Simulation summary

When Ru2CoAl3 [Cmmm] is calculated with DFT-PBEsol, the density of states within about 0.2 eV of the Fermi energy is 0.759 states/eV per atom, the Voigt–Reuss–Hill shear modulus is 112.5 GPa, the E_Hill is 286.1 GPa, the Hill-averaged Poisson ratio is 0.272, the longitudinal wave speed cL in a polycrystal is 6.916 km s⁻¹ and the vt (polycrystal) is 3.873 km s⁻¹.